First-principles data

Calculations on a (110) film of MgZnO2 (about 8 Å thick ({100} on the underlying cubic axes), with Ge for the outermost Zn) with PBEsol yield an electron affinity of 2.44 eV.
Calculations on a neutral Al vacancy (V_Al) in aluminum arsenide (space group I-4m2, tetragonal) (under +1.5% of biaxial strain in the (001) plane, 32-atom cell, As-rich) with LDA (remark: doubtful: it includes the strain energy of another functional's geometry) yield a formation energy of 3.63 eV.
With PBE, we obtain for a sheet of PdTa2S3Te3 a mean distance to the nearest neighbour of 2.526 Å, a height between the outermost atoms of 4.143 Å, a lattice constant a of 3.391 Å, a lattice constant b of 19.08 Å and a mean distance from Te to its 3 nearest neighbours of 2.819 Å.
Calculations on Rb3Ge3BrCl2I6 (space group Cm, monoclinic) with LDA yield a mean electron effective mass of 0.08 m_e.
Calculations on the (101) surface of L10 NiFe (12.1 Å film) with PBEsol yield a mean distance to the nearest neighbour of 2.447 Å, a distance between the film's outermost nuclei of 10.08 Å and a shortest distance between two atoms of 2.433 Å.
With r2SCAN, we obtain for the (001) surface of chromium diantimonide (space group Pnnm, orthorhombic) (4.7 Å film) (remark: not the ground state) a density of states within about 0.2 eV of the Fermi level of 0.379 states/eV per atom, a spin polarisation near the Fermi level of 39.26 % and a largest spin moment on one atom of 3.736 μB.
With HSE06@PBE, we obtain for Ge2SiN4 (space group Pm, monoclinic) a theoretical widest gap near the Fermi level of 4.458 eV and a theoretical gap between filled and empty levels of 4.458 eV.
Calculations on ordered YSc0.5In0.5N2 (space group R-3m, rhombohedral) with HSEsol yield a theoretical smallest direct gap of 2.482 eV.
Calculations on a sheet of ordered Hf0.5Zr0.5STe (space group Pm, monoclinic) (1 layer) with PBE+D3(BJ) yield a work function of 4.63 eV.
Calculations on Ge substituting for In in Zr2InC MAX phase (space group P63/mmc) (1 in 8) with PBEsol yield a density of states within about 0.4 eV of the Fermi level of 0.320 states/eV per atom.
With PBEsol, we obtain for L11 PtAg (space group R-3m, rhombohedral) a volume of 15.6 Å³/atom.
With r2SCAN, we obtain for AlInGa2Sb2As2 (space group Pm) a volume of 27.2 Å³/atom.
Calculations on a neutral B vacancy in Re2AlB2 (space group Cmmm) (25-atom cell, from the pure elements) with PET-OMAD-S (machine-learned potential) yield a formation energy of -0.68 eV.
Calculations on the (11-20) surface of CdZnSeTe (space group R3m) (10.9 Å film) with revPBE+D3 yield an electron affinity of 3.74 eV.
Calculations on a sheet of B3P2N with CHGNet 0.3.0 (machine-learned potential) (remark: doubtful: the cell and its end members may not have kept one structure) yield an energy of mixing from BN and BP as such sheets of 224.0 meV/atom.
With r2SCAN+D3(BJ), we obtain for ZrPt2Se6 (space group P-3m1, trigonal) a density of states within about 0.4 eV of the Fermi level of 0.127 states/eV per atom.